DFT results

ZrGeSi2O8 (C2/m, no. 12), P = 2 GPa / r2SCAN / longest O–neighbour distance in the first coordination sphere 2.038 Å / relative volume variation -0.737 %
SnAl2O5 (P-1, no. 2), -1.6% (001) biaxial strain / PBE (remark: doubtful) / longest O–neighbour distance in the first coordination sphere 1.996 Å
NiFe3O4 (Pmmm, no. 47), -2% (001) biaxial strain / PBEsol / longest O–neighbour distance in the first coordination sphere 2.154 Å / out-of-plane strain normal to (001) 3.077 %
TiGeSiO6 (P2, no. 3), ε_[001] = -2.4%, uniaxial / r2SCAN / longest O–neighbour distance in the first coordination sphere 1.805 Å / mean transverse strain ε_trans 0.873 %
ZnCdMgO3 (Imm2, no. 44), ε_[100] = +3%, uniaxial / PBE / longest O–neighbour distance in the first coordination sphere 2.226 Å / mean transverse strain ε_trans -1.116 %
TiZr2HfO8 (Cmm2, no. 35) / r2SCAN / longest O–neighbour distance in the first coordination sphere 2.117 Å
SnSiO4 (F222, no. 22), -1% (001) biaxial strain / PBE / longest O–neighbour distance in the first coordination sphere 1.970 Å / out-of-plane strain normal to (001) 1.391 %
ZrSiO4 (P2/c, no. 13), P = 6 GPa / PBE / longest O–neighbour distance in the first coordination sphere 1.784 Å / relative volume variation -3.432 %